KNbO$_3$ perovskite, epitaxial (001) film, 0% in-plane biaxial strain, R3m symmetry, axes a$_{pc}$ ≤ b$_{pc}$
functional: LDA
remark: not checked against measurements
mean polar displacement of Nb along a: 0.079 Å
mean polar displacement of Nb along b: 0.079 Å
mean polar displacement of Nb along c: 0.079 Å